Simulation summary

reaction Si2Cl6* → 2 SiCl3* on Si-terminated tetragonal MoSi2(112) precovered with 9.7 O per nm², simulation cell of 1.24 nm² in the surface plane by r2SCAN+rVV10//rev-vdW-DF2 (remark: the same calculation in rev-vdW-DF2 missed its lab check on clean surfaces' barriers; the surface itself rearranges; counts from the reactant's rearranged layer; the top may be too high, as its layer is in a higher form than the reactant's; the search may have missed a lower arrangement of the layer; may include a further rebuilding of the surface; a lower path may have been missed; only an estimate, as no saddle converged) => Ea,app (from the gas-phase reactant) 1.78 eV